At the r2SCAN+rVV10 level, a wurtzite-phase AlN(0001) capacitor with RuO₂-terminated SrRuO₃(001) top and bottom electrodes shorted together (8 cation planes thick, cubic perovskite SrRuO3 strained to fit the film, single domain, at the interface that the polarization points toward) (remark: not checked against measurements; an electrode reconstructed; an interface reacted) shows an area-normalised count of contacts from film aluminum to electrode oxygen of 12.0 per nm², a shortest Al(film)–O(electrode) distance of 1.78 Å, an average contact length d_avg from aluminum in the film to oxygen in the electrode of 1.80 Å, an area-normalised count of contacts from film nitrogen to electrode ruthenium of 4.0 per nm², a shortest N(film)–Ru(electrode) distance of 2.44 Å and an average contact length d_avg from nitrogen in the film to ruthenium in the electrode of 2.47 Å. At the r2SCAN+rVV10 level, a shorted capacitor of wurtzite Al0.67Sc0.33N (0001) between SrO-ended SrIrO3(001) electrodes (8 cation planes thick, ordered alloy with zigzag chains of the rarer cation, cubic perovskite SrIrO3 strained to fit the film, single domain, polarity named as it started, at the interface that the polarization points away from) (remark: not checked against measurements; the electrode is strained by up to 5.1%; the film didn't stay uniform, so its phase and any polarization are only the starting ones; an electrode reconstructed; an interface reacted; the film reconstructed here) shows an area-normalised count of contacts from film aluminum to electrode oxygen of 2.4 per nm², a shortest Al(film)–O(electrode) distance of 1.73 Å, an average contact length d_avg from aluminum in the film to oxygen in the electrode of 1.74 Å, an area-normalised count of contacts from film scandium to electrode oxygen of 2.4 per nm², a shortest Sc(film)–O(electrode) distance of 1.89 Å and an average contact length d_avg from scandium in the film to oxygen in the electrode of 1.91 Å. At the r2SCAN+rVV10 level, a (001)-oriented SrRuO₃/P4mm-BaTiO₃/SrRuO₃ heterostructure with SrO-terminated electrodes under short-circuit boundary conditions (17 cation planes thick, ending in TiO2, cubic perovskite SrRuO3 strained to fit the film, abrupt single-domain model, with Al in place of all the outermost cations at its top interface, polarized toward the top interface, reached by spontaneous reversal from the opposite polarity, at the interface that the polarization points toward) (remark: not checked against measurements) shows an area-normalised count of contacts from film aluminum to electrode oxygen of 6.4 per nm², a shortest Al(film)–O(electrode) distance of 1.91 Å, an average contact length d_avg from aluminum in the film to oxygen in the electrode of 1.91 Å, an area-normalised count of contacts from film oxygen to electrode strontium of 25.4 per nm², a shortest O(film)–Sr(electrode) distance of 2.58 Å and an average contact length d_avg from oxygen in the film to strontium in the electrode of 2.58 Å.